Calculations on the etch step (*O)SnF3 + HCl(g) → *OH + SnClF3(g) (HCl breaking the last Sn-O back bond; once the site has reacted with 2 HF; Sn in place of the reacting Si atom; the site also has a dative bond to *OH) on α-cristobalite SiO2(101) with 4.9 single silanols per nm² (1.63 nm² cell) with r2SCAN+rVV10 (remark: the saddle covers only part of the step) yield a Sn-Cl distance at the transition state (a bond that the reaction forms) of 3.02 Å, a O-H distance at the transition state (a bond that the reaction forms) of 1.29 Å, a chlorine–hydrogen separation in the transition state for the bond that breaks of 1.51 Å, a Sn-O distance at the transition state (a bond that the reaction breaks, shortest of 3) of 2.05 Å, a Sn-O distance at the transition state (a bond that the reaction breaks, longest of 3) of 2.30 Å and a TS imaginary frequency (lower bound) of 578 cm-1.